Computed values

| compound | space group | method | result |
|---|---|---|---|
| intermetallic Y₂Fe₃ | Cmce | r²SCAN | shear modulus 32.6 GPa; Young's modulus 85.3 GPa; Poisson ratio 0.31; density 6.02 g/cm³; hydrostatic bulk modulus 74.3 GPa; universal anisotropy index 0.36 |
| CrSbSe3 | Pnma | r2SCAN+rVV10 shifted to the HSE06 gap | refractive index at 589 nm (along a) 4.52; refractive index at 589 nm (along b) 4.71; refractive index at 589 nm (along c) 4.48 |
| strontium copper sulfide (SrCu₃S₃) | P6₃/m | r²SCAN | field gradient Vzz (Sr) -2.97 ×10²¹ V/m²; field gradient's asymmetry (Sr) 0.00; quadrupole coupling size (Sr) 21.9 MHz; highest NQR line (Sr) 3.65 MHz; field gradient Vzz (Cu) 4.82 ×10²¹ V/m²; field gradient's asymmetry (Cu) 0.47 |
| calcium nickel germanide (CaNiGe) | P2₁/c | HSE | computed band gap 0.00 eV |